Relaxed structures from a DFT study of an N vacancy near the interface of pseudomorphic Al0.5Ga0.5N on GaN(0001)

They can include metastable forms and reference structures, such as a clean host or a free molecule. Learned potentials proposed many of the starting structures, and made any amorphous part.

A periodic cell (Al40Ga120N159, net moment 1 μB), relaxed in r2SCAN:
319
Lattice="12.7344 0 0 0 11.0283 0 0 0 25.6158" pbc="T T T"
N 1.623 4.579 0.617
N 0.011 1.838 0.72
N 3.192 1.844 0.678
N 6.384 1.84 0.731
N 9.561 1.837 0.681
N 7.978 4.595 0.689
N 11.16 4.598 0.724
N 0.011 7.348 0.674
N 3.198 7.354 0.726
N 6.378 7.355 0.686
N 9.563 7.354 0.727
N 1.603 10.113 0.725
N 4.782 10.111 0.681
N 7.97 10.11 0.727
N 11.15 10.107 0.68
N 4.817 4.611 0.788
Ga 1.603 0.923 1.347
Ga 4.789 0.917 1.34
Ga 11.146 0.915 1.336
Ga 0.025 3.678 1.331
Ga 3.21 3.682 1.331
Ga 9.562 3.672 1.341
Ga 1.603 6.424 1.317
Ga 7.964 6.431 1.342
Ga 11.158 6.438 1.348
Ga 0.005 9.186 1.334
Ga 3.197 9.194 1.349
Ga 6.373 9.189 1.339
Ga 7.977 0.92 1.351
Ga 6.402 3.677 1.37
Ga 4.797 6.448 1.363
Ga 9.565 9.193 1.35
N 1.603 0.922 3.3
N 4.782 0.92 3.296
N 7.971 0.92 3.306
N 11.151 0.919 3.295
N 0.017 3.68 3.287
N 3.189 3.676 3.292
N 6.386 3.674 3.321
N 9.562 3.675 3.299
N 1.599 6.426 3.28
N 4.786 6.443 3.317
N 7.966 6.433 3.301
N 11.153 6.435 3.301
N 0.007 9.188 3.293
N 3.192 9.193 3.303
N 6.374 9.192 3.298
N 9.562 9.192 3.304
Ga 0.009 1.841 3.927
Ga 3.192 1.841 3.935
Ga 6.377 1.835 3.939
Ga 9.562 1.839 3.937
Ga 1.603 4.595 3.935
Ga 4.786 4.597 3.929
Ga 7.974 4.597 3.943
Ga 11.155 4.595 3.928
Ga 0.012 7.351 3.929
Ga 3.188 7.353 3.932
Ga 6.378 7.356 3.942
Ga 9.559 7.353 3.934
Ga 1.598 10.11 3.931
Ga 4.783 10.11 3.937
Ga 7.967 10.109 3.935
Ga 11.153 10.11 3.935
N 0.005 1.84 5.886
N 3.189 1.839 5.891
N 6.373 1.836 5.895
N 9.557 1.839 5.893
N 1.598 4.596 5.89
N 4.781 4.596 5.889
N 7.968 4.597 5.898
N 11.151 4.595 5.886
N 0.007 7.352 5.887
N 3.186 7.353 5.889
N 6.374 7.354 5.897
N 9.557 7.353 5.891
N 1.596 10.111 5.888
N 4.78 10.11 5.893
N 7.965 10.11 5.892
N 11.149 10.11 5.891
Ga 1.596 0.92 6.524
Ga 4.78 0.919 6.527
Ga 7.965 0.919 6.528
Ga 11.149 0.92 6.524
Ga 0.006 3.677 6.525
Ga 3.19 3.678 6.525
Ga 6.372 3.677 6.525
Ga 9.559 3.677 6.527
Ga 1.597 6.434 6.526
Ga 4.779 6.434 6.524
Ga 7.966 6.435 6.529
Ga 11.149 6.433 6.523
Ga 0.006 9.19 6.524
Ga 3.187 9.191 6.525
Ga 6.372 9.192 6.528
Ga 9.556 9.191 6.526
N 1.593 0.92 8.482
N 4.777 0.92 8.482
N 7.961 0.919 8.486
N 11.145 0.92 8.48
N 0.002 3.677 8.483
N 3.185 3.677 8.481
N 6.368 3.677 8.484
N 9.554 3.677 8.482
N 1.593 6.434 8.481
N 4.776 6.434 8.483
N 7.961 6.435 8.484
N 11.144 6.434 8.482
N 0.002 9.191 8.479
N 3.185 9.191 8.483
N 6.369 9.192 8.483
N 9.552 9.191 8.484
Ga 0 1.838 9.118
Ga 3.186 1.84 9.116
Ga 6.367 1.838 9.119
Ga 9.554 1.839 9.116
Ga 1.594 4.596 9.116
Ga 4.776 4.596 9.118
Ga 7.962 4.596 9.116
Ga 11.143 4.596 9.118
Ga 0.002 7.354 9.116
Ga 3.184 7.353 9.118
Ga 6.369 7.354 9.116
Ga 9.552 7.352 9.119
Ga 1.592 10.109 9.117
Ga 4.777 10.111 9.117
Ga 7.959 10.109 9.12
Ga 11.145 10.111 9.115
N 3.184 1.84 11.071
N 6.362 1.837 11.077
N 9.551 1.84 11.072
N 12.73 1.838 11.076
N 1.592 4.597 11.071
N 4.771 4.595 11.076
N 7.959 4.597 11.071
N 11.138 4.595 11.077
N 0 7.355 11.071
N 3.179 7.352 11.076
N 6.367 7.354 11.072
N 9.546 7.352 11.077
N 1.587 10.109 11.075
N 4.775 10.111 11.072
N 7.954 10.109 11.078
N 11.143 10.111 11.07
Ga 1.591 0.921 11.704
Ga 4.771 0.919 11.716
Ga 7.957 0.921 11.706
Ga 11.138 0.919 11.715
Ga 3.179 3.676 11.715
Ga 6.366 3.678 11.705
Ga 9.546 3.676 11.715
Ga 12.733 3.678 11.704
Ga 1.588 6.433 11.715
Ga 4.774 6.435 11.704
Ga 7.954 6.433 11.716
Ga 11.141 6.435 11.704
Ga 3.183 9.192 11.705
Ga 6.362 9.19 11.717
Ga 9.55 9.192 11.705
Ga 12.73 9.191 11.715
N 1.619 0.938 13.656
N 4.739 0.902 13.682
N 7.984 0.939 13.659
N 11.105 0.902 13.681
N 0.025 3.696 13.657
N 3.146 3.659 13.681
N 6.392 3.695 13.658
N 9.512 3.659 13.682
N 1.555 6.417 13.681
N 7.921 6.416 13.683
N 4.802 6.452 13.657
N 11.168 6.453 13.657
N 3.21 9.21 13.658
N 6.33 9.173 13.683
N 9.576 9.21 13.658
N 12.698 9.175 13.681
Al 3.178 1.839 14.263
Ga 6.362 1.841 14.279
Al 9.544 1.839 14.264
Ga 12.73 1.839 14.274
Al 1.586 4.597 14.262
Ga 4.771 4.597 14.276
Al 7.951 4.596 14.266
Ga 11.136 4.598 14.273
Ga 3.181 7.355 14.276
Al 6.36 7.353 14.266
Ga 9.545 7.354 14.276
Al 12.728 7.355 14.262
Ga 1.588 10.112 14.276
Al 4.77 10.111 14.266
Ga 7.954 10.111 14.277
Al 11.137 10.111 14.263
N 3.143 1.82 16.158
N 9.509 1.82 16.159
N 0.022 1.855 16.232
N 6.387 1.858 16.238
N 1.548 4.579 16.157
N 4.795 4.613 16.233
N 7.913 4.577 16.162
N 11.16 4.614 16.231
N 6.323 7.332 16.162
N 12.691 7.337 16.156
N 3.208 7.372 16.234
N 9.57 7.371 16.234
N 1.615 10.129 16.235
N 4.735 10.092 16.162
N 7.979 10.127 16.236
N 11.101 10.092 16.159
Al 1.59 0.924 16.801
Ga 4.758 0.917 16.809
Al 7.954 0.923 16.801
Ga 11.126 0.916 16.803
Ga 3.166 3.673 16.802
Al 6.357 3.681 16.807
Ga 9.531 3.673 16.804
Al 12.726 3.679 16.792
Ga 1.575 6.434 16.798
Al 4.77 6.432 16.807
Ga 7.941 6.43 16.807
Al 11.137 6.438 16.797
Al 3.18 9.194 16.802
Ga 6.35 9.185 16.808
Al 9.546 9.194 16.8
Ga 12.719 9.189 16.803
N 1.62 0.944 18.697
N 7.984 0.939 18.695
N 0.014 3.695 18.682
N 6.379 3.7 18.703
N 4.797 6.444 18.703
N 11.166 6.457 18.69
N 3.21 9.213 18.696
N 9.576 9.212 18.694
N 4.731 0.904 18.77
N 11.1 0.903 18.763
N 3.131 3.66 18.757
N 9.502 3.659 18.762
N 1.548 6.426 18.753
N 7.914 6.416 18.766
N 6.324 9.168 18.768
N 12.694 9.179 18.763
Al 3.169 1.849 19.343
Ga 6.366 1.844 19.337
Al 9.535 1.837 19.332
Ga 12.732 1.845 19.33
Al 1.567 4.6 19.309
Al 7.936 4.593 19.335
Ga 11.134 4.602 19.328
Al 6.347 7.343 19.341
Ga 3.183 7.357 19.335
Ga 9.546 7.357 19.333
Al 12.718 7.355 19.327
Ga 1.592 10.119 19.337
Al 4.761 10.108 19.335
Ga 7.956 10.112 19.335
Al 11.128 10.11 19.331
Ga 4.75 4.589 19.365
N 3.143 1.827 21.237
N 9.507 1.818 21.225
N 1.493 4.607 21.181
N 7.902 4.574 21.225
N 6.312 7.318 21.235
N 12.681 7.346 21.219
N 4.734 10.088 21.227
N 11.098 10.093 21.224
N 0.025 1.858 21.294
N 6.395 1.853 21.297
N 4.756 4.587 21.335
N 11.147 4.617 21.29
N 3.208 7.37 21.298
N 9.569 7.371 21.295
N 1.619 10.135 21.302
N 7.981 10.123 21.297
Al 12.714 3.685 21.845
Ga 1.566 6.439 21.837
Al 1.597 0.934 21.868
Ga 4.764 0.917 21.852
Al 7.958 0.918 21.867
Ga 11.127 0.917 21.861
Al 6.351 3.675 21.877
Ga 9.522 3.672 21.863
Al 4.761 6.411 21.887
Ga 7.939 6.424 21.867
Al 11.135 6.439 21.859
Al 3.184 9.192 21.866
Ga 6.349 9.175 21.866
Al 9.548 9.193 21.865
Ga 12.718 9.194 21.86
Ga 3.064 3.68 21.985
N 0.007 3.695 23.745
N 4.765 0.889 23.814
N 8.005 0.929 23.762
N 11.117 0.899 23.822
N 1.658 0.966 23.769
N 6.45 3.685 23.762
N 9.521 3.653 23.823
N 1.558 6.422 23.803
N 4.806 6.406 23.782
N 7.93 6.41 23.827
N 11.18 6.459 23.756
N 3.226 9.205 23.762
N 6.334 9.153 23.826
N 9.592 9.211 23.76
N 12.708 9.18 23.822
Al 1.543 4.611 24.328
Ga 0.011 1.843 24.386
Al 3.24 1.824 24.41
Ga 6.392 1.843 24.394
Al 9.555 1.834 24.398
Ga 4.772 4.493 24.435
Al 7.97 4.594 24.406
Ga 11.133 4.605 24.389
Ga 3.203 7.34 24.391
Al 6.36 7.327 24.404
Ga 9.556 7.358 24.39
Al 12.73 7.359 24.392
Ga 1.609 10.115 24.391
Al 4.782 10.095 24.398
Ga 7.966 10.104 24.39
Al 11.143 10.109 24.398

A periodic cell (Al40Ga120N159, charge +2, net moment 1 μB), relaxed in r2SCAN:
319
Lattice="12.7344 0 0 0 11.0283 0 0 0 25.6158" pbc="T T T"
N 3.18 1.835 0.674
N 6.368 1.837 0.722
N 9.547 1.838 0.674
N 12.733 1.839 0.724
N 1.586 4.595 0.674
N 4.769 4.593 0.711
N 7.952 4.592 0.672
N 11.143 4.596 0.718
N 6.361 7.348 0.672
N 3.182 7.356 0.722
N 9.549 7.352 0.719
N 12.731 7.351 0.672
N 1.592 10.112 0.719
N 4.772 10.108 0.672
N 7.959 10.109 0.719
N 11.138 10.108 0.674
Ga 11.127 0.911 1.347
Ga 3.173 3.672 1.34
Ga 9.541 3.669 1.348
Ga 7.954 6.43 1.346
Ga 6.366 9.186 1.347
Ga 12.719 9.19 1.349
Ga 1.572 0.913 1.375
Ga 4.792 0.904 1.363
Ga 7.971 0.916 1.359
Ga 6.387 3.666 1.367
Ga 12.716 3.666 1.374
Ga 11.141 6.439 1.359
Ga 1.583 6.456 1.363
Ga 4.777 6.456 1.368
Ga 3.188 9.2 1.363
Ga 9.554 9.191 1.356
N 1.591 0.92 3.306
N 4.77 0.918 3.298
N 7.958 0.92 3.302
N 11.139 0.918 3.295
N -0.001 3.677 3.306
N 3.178 3.674 3.279
N 6.364 3.677 3.301
N 9.546 3.675 3.295
N 1.587 6.431 3.298
N 4.774 6.431 3.301
N 7.954 6.431 3.293
N 11.142 6.434 3.301
N 3.183 9.191 3.303
N 6.362 9.188 3.294
N 9.55 9.191 3.301
N 12.731 9.189 3.295
Ga 3.182 1.838 3.949
Ga 6.367 1.836 3.948
Ga 9.549 1.838 3.948
Ga 12.727 1.835 3.95
Ga 1.59 4.595 3.949
Ga 4.771 4.593 3.945
Ga 7.959 4.597 3.948
Ga 11.136 4.597 3.946
Ga 3.181 7.353 3.949
Ga 6.369 7.352 3.948
Ga 9.547 7.353 3.942
Ga 1.588 10.105 3.948
Ga 7.957 10.107 3.943
Ga 11.139 10.109 3.947
Ga 12.728 7.354 3.95
Ga 4.775 10.106 3.951
N 3.182 1.839 5.892
N 6.364 1.838 5.892
N 9.549 1.838 5.894
N 12.732 1.838 5.894
N 1.591 4.594 5.892
N 4.771 4.594 5.889
N 7.956 4.594 5.893
N 11.14 4.594 5.893
N 3.181 7.352 5.893
N 6.364 7.351 5.893
N 9.548 7.351 5.891
N 12.733 7.352 5.895
N 1.59 10.109 5.893
N 4.773 10.109 5.895
N 7.956 10.108 5.891
N 11.141 10.109 5.894
Ga 1.589 0.918 6.537
Ga 4.773 0.919 6.536
Ga 7.957 0.918 6.535
Ga 11.139 0.918 6.536
Ga 3.181 3.676 6.538
Ga 6.364 3.676 6.536
Ga 9.548 3.675 6.536
Ga 12.731 3.676 6.536
Ga 1.589 6.433 6.537
Ga 4.773 6.432 6.536
Ga 7.957 6.433 6.535
Ga 11.139 6.433 6.536
Ga 3.181 9.19 6.538
Ga 6.366 9.19 6.536
Ga 9.548 9.189 6.534
Ga 12.732 9.19 6.537
N 1.59 0.919 8.488
N 4.773 0.919 8.485
N 7.956 0.919 8.487
N 11.141 0.919 8.485
N 3.181 3.676 8.486
N 6.364 3.676 8.487
N 9.548 3.676 8.485
N 12.732 3.676 8.488
N 1.59 6.432 8.485
N 4.772 6.432 8.487
N 7.956 6.433 8.484
N 11.14 6.433 8.487
N 3.181 9.189 8.489
N 6.364 9.19 8.485
N 9.548 9.19 8.486
N 12.732 9.19 8.486
Ga 3.182 1.838 9.124
Ga 6.364 1.837 9.125
Ga 9.549 1.838 9.121
Ga 12.731 1.837 9.125
Ga 1.591 4.595 9.124
Ga 4.772 4.594 9.126
Ga 7.957 4.595 9.122
Ga 11.139 4.594 9.124
Ga -0.001 7.352 9.122
Ga 3.18 7.351 9.125
Ga 6.366 7.352 9.122
Ga 9.547 7.351 9.123
Ga 1.588 10.108 9.125
Ga 4.774 10.11 9.122
Ga 7.956 10.108 9.123
Ga 11.141 10.109 9.121
N 3.184 1.84 11.078
N 6.362 1.837 11.082
N 9.551 1.839 11.075
N 12.731 1.837 11.082
N 1.592 4.596 11.077
N 4.771 4.593 11.083
N 7.959 4.596 11.075
N 11.139 4.593 11.081
N 0.001 7.353 11.076
N 3.179 7.35 11.082
N 6.367 7.353 11.075
N 9.546 7.35 11.08
N 1.588 10.108 11.082
N 4.775 10.111 11.076
N 7.954 10.107 11.08
N 11.143 10.11 11.075
Ga 1.591 0.92 11.707
Ga 4.771 0.918 11.717
Ga 7.959 0.919 11.705
Ga 11.139 0.918 11.715
Ga -0.001 3.677 11.707
Ga 3.179 3.675 11.719
Ga 6.367 3.677 11.707
Ga 9.547 3.675 11.715
Ga 1.587 6.431 11.717
Ga 4.775 6.434 11.707
Ga 7.955 6.432 11.715
Ga 11.142 6.434 11.705
Ga 3.183 9.191 11.706
Ga 6.363 9.189 11.715
Ga 9.55 9.191 11.704
Ga 12.73 9.189 11.716
N 1.623 0.938 13.665
N 4.742 0.902 13.688
N 7.989 0.938 13.66
N 11.11 0.901 13.684
N 0.031 3.695 13.664
N 3.151 3.658 13.691
N 6.397 3.695 13.664
N 9.518 3.658 13.684
N 1.559 6.415 13.688
N 7.927 6.415 13.684
N 4.805 6.451 13.665
N 11.173 6.452 13.661
N 3.214 9.209 13.662
N 6.335 9.172 13.684
N 9.581 9.209 13.66
N 12.702 9.172 13.685
Ga -0.001 1.839 14.27
Al 3.183 1.838 14.262
Ga 6.368 1.838 14.269
Al 9.55 1.839 14.258
Al 1.591 4.595 14.262
Ga 4.775 4.596 14.272
Al 7.959 4.596 14.258
Ga 11.142 4.597 14.269
Ga 3.183 7.354 14.269
Al 6.368 7.353 14.258
Ga 9.551 7.354 14.269
Al 12.732 7.353 14.259
Ga 1.591 10.109 14.27
Al 4.775 10.109 14.259
Ga 7.96 10.11 14.269
Al 11.141 10.11 14.258
N 3.15 1.821 16.17
N 9.518 1.82 16.159
N 0.028 1.856 16.237
N 6.397 1.855 16.236
N 1.559 4.576 16.17
N 4.803 4.612 16.246
N 7.927 4.577 16.159
N 11.171 4.613 16.235
N 6.335 7.334 16.159
N 12.7 7.334 16.16
N 3.212 7.371 16.237
N 9.579 7.37 16.234
N 1.62 10.127 16.236
N 4.742 10.09 16.16
N 7.988 10.127 16.234
N 11.109 10.091 16.159
Al 1.591 0.919 16.787
Ga 4.772 0.912 16.788
Al 7.965 0.92 16.788
Ga 11.133 0.914 16.791
Ga 3.175 3.672 16.791
Al 6.377 3.677 16.784
Ga 9.543 3.671 16.791
Al 12.733 3.677 16.787
Ga 1.582 6.435 16.788
Al 4.78 6.442 16.784
Ga 7.953 6.43 16.791
Al 11.144 6.436 16.788
Al 3.186 9.195 16.788
Ga 6.362 9.187 16.791
Al 9.554 9.193 16.788
Ga 12.724 9.188 16.791
N 1.623 0.937 18.693
N 7.995 0.94 18.689
N 0.03 3.696 18.693
N 6.408 3.694 18.69
N 4.811 6.461 18.691
N 11.176 6.454 18.69
N 3.218 9.212 18.692
N 9.585 9.211 18.689
N 4.747 0.897 18.762
N 11.11 0.902 18.76
N 3.152 3.659 18.793
N 9.519 3.658 18.76
N 1.557 6.42 18.763
N 7.927 6.415 18.76
N 6.337 9.173 18.76
N 12.7 9.174 18.761
Ga 0.001 1.84 19.316
Al 3.181 1.815 19.291
Ga 6.381 1.838 19.313
Al 9.547 1.836 19.318
Al 1.569 4.605 19.291
Ga 4.806 4.613 19.275
Al 7.962 4.596 19.317
Ga 11.143 4.603 19.316
Ga 3.189 7.362 19.313
Al 6.371 7.355 19.316
Ga 9.557 7.36 19.317
Al 12.723 7.355 19.316
Ga 1.595 10.108 19.316
Al 4.774 10.101 19.316
Ga 7.969 10.114 19.316
Al 11.135 10.109 19.317
N 3.153 1.81 21.226
N 9.516 1.818 21.217
N 1.551 4.584 21.226
N 7.924 4.575 21.217
N 6.332 7.331 21.217
N 12.696 7.334 21.218
N 4.74 10.087 21.218
N 11.105 10.092 21.216
N 0.033 1.858 21.291
N 6.399 1.855 21.289
N 4.818 4.62 21.291
N 11.176 4.615 21.289
N 3.213 7.372 21.29
N 9.581 7.371 21.288
N 1.624 10.13 21.29
N 7.991 10.128 21.287
Ga 3.187 3.679 21.585
Al 1.582 0.916 21.845
Ga 4.788 0.901 21.838
Ga 11.129 0.913 21.849
Al 6.388 3.67 21.841
Ga 9.543 3.668 21.842
Al 12.725 3.672 21.845
Ga 7.955 6.43 21.848
Al 11.141 6.438 21.85
Ga 1.579 6.454 21.838
Al 4.781 6.454 21.841
Al 3.187 9.197 21.85
Ga 6.367 9.185 21.843
Ga 12.718 9.191 21.841
Al 7.969 0.918 21.851
Al 9.554 9.193 21.852
N 1.619 0.937 23.748
N 0.028 3.692 23.747
N 6.411 3.687 23.745
N 4.809 6.467 23.746
N 4.76 0.878 23.806
N 7.995 0.941 23.751
N 11.11 0.904 23.814
N 9.514 3.65 23.808
N 1.547 6.442 23.807
N 7.924 6.409 23.814
N 11.176 6.454 23.752
N 3.219 9.211 23.753
N 6.343 9.167 23.808
N 9.586 9.213 23.75
N 12.69 9.181 23.807
Ga 6.389 1.828 24.4
Al 9.548 1.833 24.396
Ga 12.723 1.834 24.401
Al 7.982 4.599 24.397
Ga 11.105 4.607 24.391
Ga 4.95 4.696 24.436
Ga 3.186 7.367 24.401
Al 6.391 7.369 24.397
Ga 9.552 7.363 24.389
Al 12.698 7.383 24.397
Ga 1.579 10.076 24.392
Al 4.792 10.07 24.397
Ga 7.972 10.114 24.389
Al 11.129 10.115 24.396
Al 3.188 1.578 24.47
Al 1.365 4.73 24.47

A periodic cell (Al40Ga120N159, charge -1), relaxed in r2SCAN:
319
Lattice="12.7344 0 0 0 11.0283 0 0 0 25.6158" pbc="T T T"
N 3.179 1.9 0.575
N 0.002 1.858 0.721
N 6.374 1.864 0.728
N 9.553 1.856 0.685
N 1.586 4.619 0.72
N 7.972 4.616 0.691
N 11.151 4.613 0.731
N 0.004 7.371 0.687
N 3.195 7.381 0.738
N 6.381 7.389 0.696
N 9.56 7.371 0.733
N 1.597 10.132 0.726
N 4.775 10.137 0.676
N 7.969 10.135 0.73
N 11.144 10.126 0.682
N 4.83 4.65 0.847
Ga 7.964 0.945 1.345
Ga 11.142 0.934 1.33
Ga 1.614 0.96 1.306
Ga 4.758 0.959 1.292
Ga 0.01 3.697 1.347
Ga 3.206 3.718 1.318
Ga 9.553 3.693 1.332
Ga 7.958 6.45 1.341
Ga 1.598 6.459 1.346
Ga 11.155 6.452 1.349
Ga -0.001 9.209 1.334
Ga 3.193 9.219 1.345
Ga 6.367 9.222 1.336
Ga 9.56 9.211 1.346
Ga 6.394 3.704 1.364
Ga 4.799 6.482 1.381
N 1.604 0.943 3.278
N 4.769 0.943 3.271
N 7.966 0.936 3.305
N 11.145 0.933 3.295
N 0.004 3.692 3.309
N 3.186 3.689 3.296
N 6.388 3.687 3.329
N 9.557 3.692 3.299
N 7.962 6.45 3.306
N 11.15 6.45 3.308
N 1.596 6.454 3.308
N 4.783 6.471 3.338
N 0.002 9.207 3.297
N 3.188 9.214 3.305
N 6.37 9.214 3.3
N 9.557 9.207 3.306
Ga 0.008 1.852 3.919
Ga 3.188 1.859 3.927
Ga 6.367 1.85 3.925
Ga 9.556 1.856 3.93
Ga 1.6 4.61 3.926
Ga 4.783 4.613 3.915
Ga 7.969 4.611 3.941
Ga 11.148 4.609 3.93
Ga 0.006 7.37 3.935
Ga 3.186 7.377 3.941
Ga 6.377 7.378 3.943
Ga 9.556 7.367 3.93
Ga 1.596 10.134 3.917
Ga 4.778 10.137 3.923
Ga 7.964 10.127 3.929
Ga 11.147 10.126 3.931
N 0.004 1.847 5.884
N 3.186 1.849 5.889
N 6.368 1.845 5.89
N 9.554 1.85 5.891
N 1.595 4.607 5.89
N 4.779 4.607 5.887
N 7.966 4.608 5.901
N 11.146 4.606 5.893
N 0.002 7.365 5.894
N 3.184 7.367 5.9
N 6.374 7.367 5.902
N 9.555 7.364 5.892
N 1.593 10.124 5.883
N 4.778 10.124 5.886
N 7.963 10.121 5.891
N 11.145 10.121 5.891
Ga 1.594 0.93 6.52
Ga 4.777 0.93 6.522
Ga 7.961 0.93 6.521
Ga 11.146 0.93 6.519
Ga 0.004 3.685 6.518
Ga 3.188 3.688 6.516
Ga 6.368 3.686 6.516
Ga 9.555 3.686 6.524
Ga 1.594 6.444 6.522
Ga 4.778 6.444 6.519
Ga 7.964 6.445 6.527
Ga 11.145 6.444 6.523
Ga 0.004 9.203 6.519
Ga 3.185 9.206 6.52
Ga 6.369 9.205 6.522
Ga 9.553 9.201 6.522
N 1.592 0.924 8.48
N 4.776 0.924 8.48
N 7.96 0.924 8.482
N 11.143 0.924 8.478
N 0 3.68 8.48
N 3.184 3.681 8.477
N 6.368 3.68 8.48
N 9.553 3.68 8.482
N 1.592 6.438 8.48
N 4.776 6.438 8.481
N 7.961 6.439 8.484
N 11.143 6.438 8.484
N 0.001 9.195 8.478
N 3.184 9.197 8.481
N 6.367 9.197 8.481
N 9.551 9.194 8.483
Ga -0.001 1.841 9.113
Ga 3.185 1.843 9.111
Ga 6.367 1.842 9.113
Ga 9.553 1.842 9.112
Ga 1.594 4.599 9.11
Ga 4.775 4.598 9.112
Ga 7.96 4.599 9.112
Ga 11.143 4.598 9.115
Ga 0.002 7.357 9.112
Ga 3.183 7.356 9.111
Ga 6.369 7.357 9.111
Ga 9.551 7.356 9.117
Ga 1.591 10.113 9.114
Ga 4.777 10.115 9.113
Ga 7.959 10.113 9.115
Ga 11.144 10.114 9.111
N 3.184 1.837 11.066
N 6.364 1.835 11.072
N 9.552 1.837 11.068
N 12.73 1.834 11.072
N 1.592 4.594 11.066
N 4.772 4.591 11.071
N 7.96 4.594 11.068
N 11.138 4.592 11.073
N 3.18 7.348 11.07
N 9.547 7.349 11.076
N 0 7.351 11.068
N 6.368 7.351 11.068
N 1.587 10.105 11.072
N 4.777 10.108 11.068
N 7.956 10.106 11.074
N 11.143 10.108 11.067
Ga 1.591 0.917 11.7
Ga 4.772 0.915 11.711
Ga 7.959 0.917 11.702
Ga 11.138 0.915 11.712
Ga -0.001 3.675 11.7
Ga 3.18 3.672 11.71
Ga 6.367 3.675 11.701
Ga 9.547 3.672 11.714
Ga 1.588 6.429 11.711
Ga 4.775 6.431 11.7
Ga 7.955 6.429 11.714
Ga 11.142 6.431 11.704
Ga 3.183 9.187 11.699
Ga 6.364 9.185 11.713
Ga 9.55 9.188 11.703
Ga 12.729 9.185 11.712
N 3.212 9.197 13.649
N 1.619 0.928 13.651
N 4.743 0.892 13.675
N 7.989 0.929 13.653
N 11.106 0.892 13.676
N 3.149 3.649 13.674
N 9.516 3.65 13.679
N 0.027 3.687 13.651
N 6.396 3.687 13.651
N 1.557 6.406 13.676
N 4.804 6.442 13.652
N 7.925 6.406 13.68
N 11.17 6.442 13.656
N 6.335 9.161 13.677
N 9.579 9.2 13.655
N 12.697 9.161 13.676
Al 3.18 1.828 14.258
Ga 6.367 1.833 14.273
Al 9.547 1.83 14.265
Ga 12.73 1.832 14.27
Al 1.588 4.585 14.261
Ga 4.774 4.587 14.274
Al 7.955 4.585 14.267
Ga 11.14 4.586 14.278
Ga 3.182 7.341 14.276
Al 6.363 7.341 14.265
Ga 9.548 7.343 14.278
Al 12.731 7.341 14.264
Ga 1.589 10.097 14.268
Al 4.773 10.097 14.256
Ga 7.957 10.101 14.276
Al 11.139 10.1 14.263
N 3.146 1.8 16.147
N 4.739 10.068 16.145
N 0.02 1.844 16.222
N 6.397 1.846 16.225
N 9.512 1.808 16.158
N 1.552 4.561 16.15
N 4.8 4.596 16.226
N 7.919 4.561 16.16
N 11.166 4.598 16.234
N 3.21 7.35 16.231
N 6.328 7.314 16.159
N 12.696 7.315 16.157
N 9.575 7.355 16.234
N 1.616 10.105 16.219
N 7.984 10.114 16.231
N 11.104 10.077 16.155
Al 1.583 0.901 16.779
Ga 4.771 0.894 16.787
Al 7.958 0.91 16.803
Ga 11.129 0.902 16.807
Al 0.001 3.665 16.804
Ga 3.171 3.655 16.801
Al 6.361 3.667 16.811
Ga 9.536 3.659 16.816
Ga 1.58 6.409 16.811
Al 4.774 6.413 16.811
Ga 7.946 6.412 16.813
Al 11.142 6.42 16.806
Al 3.184 9.175 16.795
Ga 6.355 9.167 16.805
Al 9.55 9.179 16.803
Ga 12.72 9.168 16.804
N 1.599 0.907 18.657
N 4.757 0.869 18.728
N 7.988 0.925 18.693
N 3.142 3.622 18.745
N 0.032 3.681 18.694
N 6.383 3.685 18.702
N 4.801 6.42 18.701
N 11.17 6.432 18.696
N 3.213 9.189 18.683
N 9.579 9.194 18.694
N 11.101 0.885 18.762
N 9.509 3.645 18.773
N 1.556 6.388 18.765
N 7.922 6.394 18.767
N 6.333 9.146 18.758
N 12.692 9.148 18.757
Ga 0.004 1.827 19.334
Al 3.172 1.785 19.279
Ga 6.365 1.831 19.34
Al 9.538 1.821 19.34
Ga 3.188 7.335 19.341
Al 6.353 7.323 19.34
Ga 9.552 7.339 19.343
Al 12.726 7.325 19.337
Ga 1.593 10.091 19.328
Al 4.768 10.083 19.327
Ga 7.958 10.099 19.339
Al 11.132 10.09 19.335
Al 1.598 4.56 19.356
Ga 4.746 4.562 19.389
Al 7.935 4.573 19.355
Ga 11.15 4.579 19.353
N 3.138 1.659 21.11
N 9.508 1.809 21.229
N 1.57 4.547 21.238
N 7.897 4.556 21.247
N 6.327 7.307 21.223
N 12.692 7.307 21.223
N 4.747 10.046 21.213
N 11.101 10.078 21.225
N 0.027 1.843 21.292
N 6.387 1.85 21.296
N 4.742 4.571 21.343
N 11.174 4.592 21.314
N 3.21 7.354 21.291
N 9.577 7.358 21.302
N 1.603 10.081 21.282
N 7.985 10.12 21.297
Al 1.587 0.877 21.836
Ga 4.759 0.879 21.83
Al 7.95 0.921 21.871
Ga 11.129 0.909 21.866
Al 0.033 3.671 21.89
Al 6.313 3.676 21.914
Ga 9.527 3.664 21.879
Ga 1.589 6.4 21.86
Al 4.766 6.407 21.889
Ga 7.939 6.414 21.877
Al 11.145 6.42 21.873
Al 3.184 9.173 21.862
Ga 6.356 9.16 21.869
Al 9.549 9.186 21.87
Ga 12.715 9.158 21.865
Ga 3.11 3.456 22.043
N 1.59 0.89 23.735
N 4.751 0.891 23.795
N 11.106 0.919 23.825
N 7.987 0.968 23.765
N 0.117 3.729 23.79
N 6.317 3.741 23.803
N 9.511 3.675 23.836
N 7.929 6.428 23.834
N 1.554 6.465 23.814
N 11.178 6.457 23.767
N 4.846 6.557 23.759
N 3.217 9.229 23.756
N 6.349 9.198 23.827
N 9.585 9.223 23.764
N 12.681 9.169 23.824
Al 3.158 1.835 24.235
Ga 0.02 1.859 24.38
Ga 6.347 1.886 24.385
Al 9.543 1.856 24.4
Al 7.91 4.606 24.407
Ga 11.175 4.603 24.394
Al 1.739 4.677 24.439
Ga 3.205 7.374 24.389
Al 6.38 7.383 24.409
Ga 9.557 7.361 24.394
Al 12.725 7.359 24.399
Ga 1.586 10.095 24.386
Al 4.774 10.116 24.389
Ga 7.965 10.141 24.389
Al 11.138 10.123 24.396
Ga 4.527 4.711 24.482
